Calculated properties

We ran ωB97M-V/SMD//B3LYP-D4 with no outer waters on aqueous-phase [HgBr(H₂O)₄]+ (distorted square-based pyramid, 2S+1 = 1) and found that its WBI(Hg–Br) is 0.53, its lowest Hg–O(H2O) WBI is 0.06 and its highest WBI among the Hg–H2O bonds is 0.14.